DFT results

An O atom (bonded to 2 Ga and 1 Zn; 3.34 Å from the defect) at interstitial H (charge -1; as H on metal; nearest metals Zn at 1.6 Å, Zn at 1.7 Å, Ga at 3.7 Å, In at 3.8 Å and Zn at 3.9 Å) in reduced-density amorphous InGaZnO4 (ρ = 4.75 g cm⁻³) was studied in LAK on r²SCAN geometries (remark: such values missed their lab check; a learned potential made the glass; usually not the lowest form at this charge; includes a lasting rearrangement of the glass), where its electric quadrupole coupling constant C_Q of the O-17 nucleus equals 4.88 MHz.
the gas-phase ligand exchange Si(CH3)3(N(CH3)2) + SiH2Cl2 → SiCl(CH3)3 + SiH2ClN(CH3)2 was studied in ωB97X-D3(BJ), where its entropy of the singlet transition state relative to the separated reactants at 298 K and 1 bar equals -219.6 J/(mol K) and its zero-point energy correction to the activation enthalpy from separated reactants (singlet pathway) equals 14.2 kJ/mol.
Within rev-vdW-DF2, Ge in place of one Si atom 0.5 Å below the Si-terminated tetragonal MoSi2(112) surface is found to have a Ge height above the topmost atoms of the clean surface of -0.29 Å, an off-center displacement of Ge of 0.19 Å, a Ge–Si NN distance of 2.59 Å, a Ge–Mo NN distance of 2.68 Å, a net Bader charge of Ge of -0.20 e and a largest host-lattice atomic displacement u_max of 0.28 Å.
Within ωB97X-D3(BJ), gaseous AlH(OEt)⁺ (singlet, cation of: ethoxohydridoaluminium) is found to have a r(Al-H) (center to ligand) of 1.541 Å, a R_Al–O of 1.591 Å and a hydrogen–aluminum–oxygen angle of 179 deg.
Within optB88-vdW//rev-vdW-DF2, the reaction Mo(CH2CHCH2)Cp(CO)2* + O* → Mo(cyclo[CCHCHCHCH])(CH2CHCH2)(CO)2* + OH* on Mo(321) (remark: the same calculation in rev-vdW-DF2 missed its lab check; the barrier may be far too high, as the path may not begin at the reactant's lowest pose) is found to have an activation energy relative to the separately adsorbed reactants of 3.01 eV.
Within ωB97M-V//ωB97X-D3(BJ), gaseous NiBr⁻ (triplet, anion of: nickel monobromide) (remark: the singlet is spin-contaminated, so the true gap is probably about twice this; a ground state's spin is unsure) is found to have a ΔE(triplet → singlet) excluding zero-point energy of 0.18 eV.
Within r²SCAN on r²SCAN+rVV10 geometries, a surface C atom (bonded to 3 H, and to Cl of the adsorbate; 0.4 Å below the adsorbate-free surface's top heavy atom) beside reacted ClF3 (split into CH3Cl (with CH3 from the slab, with no bond to the surface), CH3F (with CH3 from the slab, with no bond to the surface) and 2 × F (on Si)) on trimethylsilylated α-cristobalite SiO2(101) (2.4 OSiMe3/nm², 2.4 OH/nm²) (coverage = 0.61/nm2) (remark: one of several forms of this termination; other products may be lower) is found to have a net Bader charge of the carbon atom in the ground state of 0.09 e and a Bader atomic charge q(C) in the core-hole final state, hole charge counted of -0.92 e.
Within PBE0-D3(BJ), gaseous Cu(acac)(PF3) (acac: acetylacetonato) is found to have a Cu-L bond length (L bound through O) of 1.921 Å, a Cu-L bond length (L bound through P) of 2.063 Å, an IAO partial charge of the central Cu atom of 0.70 e and a QTAIM charge on the central Cu of 0.65 e.
an α-In2Se3-type monolayer of Ga2Se3 (at -1% biaxial strain, relaxed from a polar start, fourfold metal below and sixfold above) was studied in PBEsol (remark: not checked against measurements), where its VBM energy with the top-side vacuum level set to zero equals -5.930 eV and its conduction-band minimum (CBM) measured from the upper-surface vacuum level equals -4.864 eV.
Carbon in an interstitial position (C(i)) in monoclinic Ga2O3 (net magnetization 1 μB (q = +3), 0 μB (q = +2), metastable geometry for q = +2) was studied in DD-r²SCAN (remark: one charge is never the lowest (negative U)), where its generalised configuration coordinate offset ΔQ between the +3 and +2 charge states equals 5.56 amu^½ Å and its maximum atomic displacement between charge states +3 and +2 equals 0.65 Å.
the H interstitial near the Al2O3/4H-SiC(0001) interface (4.9 Å into the amorphous Al2O3 from interface 1, the Si face, (0001), of 4H-SiC against Al2O3, bonded to 1 O at charge +1, bonded to 2 Al at charge -1) was studied in HISS (remark: one site in one model; a metastable level in HSE06; its depth differs with its charge; the same calculation in HSE06 missed its lab check), where its (0/-1) charge transition level above the VBM of 4H-SiC equals 0.35 eV.
Within harmonic transition-state theory on optB88-vdW//rev-vdW-DF2, the reaction CHNH* → CH* + NH* on Ni/Si-terminated NiSi(010) (axes b < a < c) (remark: the same calculation in rev-vdW-DF2 missed its lab check on barriers) is found to have a log₁₀ of the forward rate constant kf (s⁻¹) at 200 °C of -0.2, a log₁₀ of the forward rate constant kf (s⁻¹) at 300 °C of 2.1, a log₁₀ of the forward rate constant kf (s⁻¹) at 400 °C of 3.8 and a base-10 logarithm of the per-site reverse rate constant in s⁻¹ at 300 °C and unit coverages of -4.2.
Within transition-state theory on HSE06-D3(BJ)//r²SCAN+rVV10, the reaction benzaldehyde → benzaldehyde* (bound by its C and its O) on a-Al2O3 slab with 7.2 surface OH per nm² (10 Pa gas pressure, 1.11 nm² cell) (remark: r2SCAN+rVV10 missed its lab check on sticking probabilities; one patch of a glass that a learned potential made; the product can fall back, so it assumes a further step that takes 1 s; the product is barely a minimum; the slab has a lower form; with estimated vibrations) is found to have a log10(r_net / s⁻¹) per site at 150 °C, competing reactions neglected of -12.7, a log10(r_net / s⁻¹) per site at 250 °C, competing reactions neglected of -13.2, a log10(r_net / s⁻¹) per site at 350 °C, competing reactions neglected of -13.5 and a log10(r_net / s⁻¹) per site at 450 °C, competing reactions neglected of -13.8.
Within r²SCAN+rVV10, XeF2 on the rutile SnO2(110) facet, hydroxylated with 4.7 terminal and 4.7 bridging OH per nm² (adsorbed without dissociation, 0.78/nm²) (remark: not checked against measurements; depends on the slab's thickness) is found to have an adsorption energy (negative if bound) of -0.48 eV.
the loss of CO from W(CO)3(PH3) to give W(CO)2(PH3) in the gas phase was studied in PBE0-D3(BJ)//ωB97X-D3(BJ) (remark: not checked against measurements), where its D_0 equals 2.54 eV.
Within transition-state theory on ωB97M(2)//PBE0-D3(BJ), the gas-phase reaction RhCp(CO)2 + H2 → RhH(CO)2 + CpH (remark: not checked against measurements; the saddle lies below the separated products; oxidative addition wasn't searched) is found to have a base-10 logarithm of the per-molecule reaction rate in s⁻¹ at 200 °C and p(co-reactant) = 100 Pa of -14.2, a base-10 logarithm of the per-molecule reaction rate in s⁻¹ at 300 °C and p(co-reactant) = 100 Pa of -11.1 and a base-10 logarithm of the per-molecule reaction rate in s⁻¹ at 400 °C and p(co-reactant) = 100 Pa of -8.8.